With r2SCAN meta-GGA, we obtain for ordered SbP0.5As1.5Ga in #25 a N(E) within ~0.2 eV of EF of 0.432 states/eV per atom.
Calculations on ordered YScSe1.5S0.5 in #6 with DFT (PBEsol) yield a V/N of 20.8 Å3/atom.